{"formula": "HfO2(001) (monoclinic, aminated, 3.8 bridging NH2 + 3.8 bridging OH per nm²)", "case": "surface Hf atom (bonded to 5 O and N, and to N of the adsorbate; 1.1 Å below the adsorbate-free surface's top heavy atom) beside intact adsorbed Hf(NMe2)4, areal coverage of 0.95 per square nanometer", "xc": "PBEsol ΔSCF on r²SCAN+rVV10 geometries", "remark": "its lab check passed, but had no case like this; the surface is metastable, as it has a lower form; its calibration, in a metal, may not carry over; at best metastable, as a reacted form is lower; less sure, as electrons probably drifted into a level that the hole pulls down; less sure for a transition metal in a compound", "Hf 4f7/2 BE (vs. E_vac of the adsorbate-free surface, one-point calibration to experiment) [eV]": 20.30}
{"formula": "bare Ru(0001) surface", "case": "band of the antisymmetric W-F stretch of F bonded to Ru and W (one mode per cell) at the reacting site before the step WF4* → WF3* + F* (earlier: WF6 dissociates at its bond to F, then the fragment gives F to the face), lateral cell size 1.0 nm²", "xc": "PBEsol", "remark": "not checked against measurements", "integrated IR absorption intensity per cell, polarised along the surface normal [km/mol]": 0.1}
{"formula": "Si(OH)3–OSi(OH)2F + H3O⁺(aq) (Si–O acid hydrolysis, SiO2 cluster model)", "case": "3 additional explicit water molecules, 1 M etchant, associative mechanism", "xc": "PBE0-D3(BJ)/SMD//B3LYP-D4", "remark": "this method missed its lab check; the change with temperature is unreliable; a structure keeps a stray imaginary mode; probably too high, as the hydronium must stay beside the bond", "base-10 logarithm of the per-bond Eyring rate in s⁻¹ at 80 °C and an etchant concentration of 1 mol L⁻¹": -2.2, "base-10 logarithm of the per-bond Eyring rate in s⁻¹ at 160 °C and an etchant concentration of 1 mol L⁻¹": -1.5}
{"formula": "alpha-quartz SiO2", "sg": "P3221", "case": "Mg on Si's site next to interstitial Li, in its lowest form at each charge", "xc": "r2SCAN", "remark": "the spin is unsure; the supercell may bias an open shell's anisotropy; not checked against measurements", "lowest diagonal component of the elastic dipole tensor in its principal axes, for charge state +1 and a Fermi level at the valence band edge (positive if it swells the crystal) [eV]": 1.3, "middle of the three eigenvalues of the elastic dipole P, charge state q = +1, Fermi level pinned at the VBM, P > 0 for expansion [eV]": 3.5, "elastic dipole tensor, max. principal value (q = +1, E_F at VBM, > 0 for expansion) [eV]": 10.2}
{"formula": "Al2Ti", "sg": "Cmmm, #65", "case": "Cl at a vacancy of Ti near Ti on Al's site, replacing one 4j Al atom, with the a axis shorter than b", "xc": "r2SCAN", "Δr(Cl, nearest ideal Ti site) [Å]": 0.87}
{"formula": "a-InGaZnO (In:Ga:Zn = 2:3:1)", "case": "Ga atom (bonded to 4 O at 1.84 to 1.93 Å), defect-free quenched configuration #6", "xc": "r2SCAN", "remark": "such values missed their lab check; a learned potential made the glass", "quadrupole interaction constant C_Q of the ⁷¹Ga nucleus [MHz]": 25.2, "asymmetry η_Q of the quadrupole coupling tensor": 0.51}
{"formula": "In interface diffusion at the Ru(0001) ∥ TiN(111) CSL interface (Ti termination)", "case": "surface cell ratio 16:13, misorientation 13.9°, ε1 = 0.3% and ε2 = 0.3% in TiN", "xc": "PBEsol", "remark": "the same calculation in r2SCAN missed its lab check; an idealized interface", "segregation energy relative to the most stable site in bulk Ru (negative = favourable) [eV]": -0.83}
{"formula": "interstitial H in non-crystalline In-Hf oxide of metal ratio In:Hf = 5:1", "case": "155-atom model no. 2, E_F = E_CBM, chemical potential from ½H2", "xc": "HSE06 (relaxed in HSE06)", "remark": "a learned potential made the glass; the activation energy is too high, to judge by measurements on In-Ga-Zn oxides", "E_f + E_m (lowest formation energy, long-range migration barrier), q = +1 [eV]": 0.37}
{"formula": "the aqueous cleavage of the Si-N bond of Si(NHSiH3)2(NH2)-NH2 (a cluster model of silicon nitride) by water (helped by H3PO4)", "case": "3 further explicit waters, etchant at 1 mol/L, associative path", "xc": "r²SCAN-D4/SMD//B3LYP-D4", "remark": "this method missed its lab check; the change with temperature is unreliable; another of the molecules may react from a side branch more easily; ωB97M-V's Si-N barriers are far below those from measured etch rates", "base-10 logarithm of the per-bond Eyring rate in s⁻¹ at 80 °C and an etchant concentration of 1 mol L⁻¹": 5.6, "base-10 logarithm of the per-bond Eyring rate in s⁻¹ at 160 °C and an etchant concentration of 1 mol L⁻¹": 6.8}
{"formula": "C adatom on Mo(211)", "xc": "r²SCAN+rVV10", "remark": "the slab's magnetism may be an artefact", "minimum adatom–Mo distance in the ground-state adsorption geometry [Å]": 2.08, "vertical adatom height in the most favourable adsorption site, referenced to the clean surface's outermost atom [Å]": 0.42, "Bader charge in the ground-state adsorption site [e]": -1.28, "Hirshfeld spin moment (absolute value) of the adsorbed atom at its global-minimum adsorption site [Bohr magnetons]": 0.00}
{"formula": "planar-constrained hexagonal h-AlN with 16.7% of the cations replaced by Zn and 16.7% by Hf", "case": "epitaxially strained to the (0001) plane of the wurtzite phase at +2% biaxial strain, single Al32Zn8Hf8N48 SQS", "xc": "r2SCAN", "remark": "not checked against measurements", "relative energy with respect to the wurtzite film [meV per formula unit]": 206.4}
{"formula": "defect complex of an oxygen vacancy and an added nitrogen atom near the a-Al2O3/a-InGaZnO4 heterointerface", "case": "1.5 angstroms inside the InGaZnO4 (amorphous) from interface 1", "xc": "HISS", "remark": "one site in one model; a metastable level in HSE06; the glass itself may hold the carrier; the defect moves or rebonds away from this site; a nearby site is lower; a lower state of another sort isn't counted; includes a wider rearrangement of the stack; the same calculation in HSE06 missed its lab check", "+4/+3 CTL referenced to the VBM of amorphous InGaZnO4 [eV]": 2.61}
{"formula": "wurtzite gallium nitride", "case": "point defect Mo_Ga, charge +1, spin 1, about C3v symmetry, nucleus: Mo with 4 N at 1.97 to 2.02 Å, part of the defect and with the most spin", "xc": "HSE06", "remark": "transition-metal guests' couplings missed their lab check; the orbital term is left out, and may be large", "⁹⁵Mo Fermi contact coupling [MHz]": 69.0, "anisotropic ⁹⁵Mo hyperfine constant b (A∥ = a + 2b) [MHz]": -4.31}
{"formula": "bimolecular gas-phase addition step HBr + MoO2Cl2 → MoO(OH)BrCl2", "xc": "PW6B95-D3(BJ)//ωB97X-D3(BJ)", "remark": "not checked against measurements", "298 K reaction enthalpy [kJ mol⁻¹]": -1.6}
{"formula": "amorphous LaAlO3", "case": "reaction La-O + H2 → La-H + H-O of one molecule with one La-O bond, at the bond with the lowest transition state found", "xc": "PBE0-D3(BJ) on r²SCAN+rVV10 geometries", "remark": "barely checked against measurements; a learned potential made the glass; probably about 0.2 eV too low, to judge by coupled cluster on molecules; the search is unsure in glasses with a metal; the attacked bond doesn't fully break", "barrier height from the molecule's lowest-energy configuration adjacent to the bond [eV]": 0.29}
{"formula": "amorphous Al2O3 on amorphous InGaZn4O7", "case": "O atom (bonded to 1 C at 1.24 Å and 1 In at 2.28 Å with an angle of 128°; bonded to the added C; 1.5 Å into the amorphous InGaZn4O7 from the interface) at C on O's site with added H (charge +7; 2.8 Å into the amorphous InGaZn4O7 from the interface) in a stack", "xc": "r²SCAN ΔSCF on HSE06 geometries", "remark": "atoms' shifts narrowly missed their lab check; one small model of the interface; includes a wider rearrangement of the stack; an unsure alignment; atoms move off their sites", "ΔBE (O 1s, same atom, with defect minus without) [eV]": 2.37}
{"formula": "tetragonal-phase (P4mm) PbZr0.5Ti0.5O3(001) with LaO-terminated LaNiO3(001) top and bottom contacts shorted together", "case": "17 cation planes, (Zr,Ti)O2-terminated ordered alloy, Pm-3m perovskite LaNiO3 strained to fit the film, abrupt monodomain", "xc": "r²SCAN+rVV10", "remark": "not checked against measurements; the electrode is strained by up to 5.1%; carriers spilled into the film in r2SCAN+rVV10, so barriers and fields reflect a pinned band edge, not the interface", "P_z(E = 0) of the mid-film structure [μC/cm²]": 69.0}
{"formula": "pristine W(110)", "case": "ordered monolayer of the carboxylic acid C12H25NO2 (R-COOH → RCOO* + ½ H2, R = 11-aminoundecyl), 4.04 molecules/nm², 2 per cell", "xc": "r²SCAN+rVV10 on rev-vdW-DF2 geometries", "remark": "not checked against measurements; a carboxylate has bent over, and binds through its carbon too", "monolayer formation energy per molecule from the uncoated substrate and the vapor (negative values favorable) [eV]": -3.24}
{"formula": "In-site-doped InAs (F-43m) with 5.6×10²⁰ Y atoms per cm³ (3.12% of that sublattice)", "case": "periodic impurity array (q = 0), undoped r2SCAN+rVV10 latt. params., w/o SOC", "xc": "r2SCAN", "remark": "the same calculation in HSE06 missed its lab check", "calculated shift in bandgap energy from the undoped to the doped crystal (host-like band edges) [eV]": 0.153}
{"formula": "Si(110)/SiO2 interface", "case": "Si dangling bond (backed by three Si, a centre of the Pb family) near the interface, 0.9 Å into the Si from interface 1, total charge 0, reaction: Si• + H2S → Si-SH + H", "xc": "r2SCAN", "remark": "one path at one site in one model; the bonds that change differ from those named; the released atom ends up bonded, not free; the products have a lower arrangement; not checked against measurements", "final-state energy relative to the isolated neutral dangling bond and gas-phase H2S [eV]": 0.39}
{"formula": "zinc-blende gallium phosphide", "sg": "F-43m, #216", "case": "(H_i–Zn_Ga) defect complex, charge -1, spin 1/2, about Cs symmetry, nucleus: Zn with 4 P at 2.33 to 2.42 Å and 1 H at 2.44 Å, part of the defect, 3.89 Å from the atom with the most spin", "xc": "PBEsol on HSE06 geometries", "remark": "this charge is never the stable one", "quadrupole coupling constant of ⁶⁷Zn [MHz]": 12.2, "Voronoi atomic spin population ρ [electrons]": 0.030}
{"formula": "Si dangling bond (backed by two Si and one Ge) with added H near the interface of nitrided SiO2 on Si0.75Ge0.25(110) strained to Si", "case": "distance from interface 1 into the Si0.75Ge0.25: 0.7 Å", "xc": "HSE06", "remark": "one site in one model; a lower structure may be missing; this method missed its lab check", "dissociation energy for release of a free H atom, defect charge q = 0 in both initial and final states [eV]": 3.43, "energy gain upon attaching an isolated hydrogen atom with the electron chemical potential at the VBM of Si0.75Ge0.25 [eV]": 3.43, "energy released on binding a free H atom with the Fermi level in the middle of the Si0.75Ge0.25 band gap [eV]": 3.43, "H binding energy E_b (free-atom reference, positive if bound, E_F at the Si0.75Ge0.25 CBM) [eV]": 3.21}
{"formula": "a-InGaZnO (In:Ga:Zn = 1:3:6)", "case": "Zn atom (bonded to 4 O at 1.96 to 2.04 Å), defect-free quenched configuration #6", "xc": "HSE06 on r²SCAN geometries", "remark": "such values missed their lab check; a learned potential made the glass", "⁶⁷Zn C_Q [MHz]": 20.3}
{"formula": "otherwise H-covered diamond(001)-2×1", "case": "reaction PH3(g) → PH2* + H* (dissociative adsorption) at the two atoms of one dimer (bare C and bare C), 1.01 nm² cell", "xc": "transition-state theory on HSE06-D3(BJ)//r²SCAN+rVV10", "remark": "r2SCAN+rVV10 missed its lab check on barriers; a lower path may exist", "common logarithm of the barrier-crossing frequency per free site, in s⁻¹, from the gas at 1 Torr and 700 °C": 3.3, "common logarithm of the barrier-crossing frequency per free site, in s⁻¹, from the gas at 1 Torr and 900 °C": 3.4, "common logarithm of the barrier-crossing frequency per free site, in s⁻¹, from the gas at 1 Torr and 1100 °C": 3.6}